Simulation summary

| crystal | case | functional | remark | +1/-1 trap level above the GaAs valence band edge [eV] | E_CBM(GaAs) − ε(+1/-1) [eV] | (+1/-1) charge transition level above the a-Al2O3 VBM [eV] | depth of the (+1/-1) defect level below the conduction band edge of amorphous Al2O3 [eV] |
|---|---|---|---|---|---|---|---|
| V_Ga near the interface of Al2O3 on Ga-terminated GaAs(001) | 0.8 Å into the GaAs from interface 1, the upper cation-terminated (001) face of GaAs against Al2O3, site bonded to 2 As + 2 O | hybrid DFT (HSE06) | one site in one model; includes a wider rearrangement of the stack; not converged with the cell's size; this method missed its lab check | 0.24 | 1.01 | 3.00 | 2.44 |